| Compound | Case | Method | Remark | IR intensity per cell summed over both in-plane directions [km/mol] |
|---|---|---|---|---|
| SiO2(101) (α-cristobalite, 4.9 single silanols/nm²) | band of the O-H stretch of hydrogen-bonded OH bonded to Si (mixed with the O-H stretch of hydrogen-bonded OH bonded to Ge; the lower in wavenumber of 2 such; one mode per cell) at the reacting site before the step Ge-O-H* + HfCl4 → Ge-O-HfCl3* + HCl (earlier: GeCl4 binds at O-H and loses Cl as HCl, then H2O replaces the grafted group's Cl with OH, releasing HCl (three times)), simulation cell of 1.6 nm² | PBEsol | not checked against measurements; rough, from few k-points | 1600 |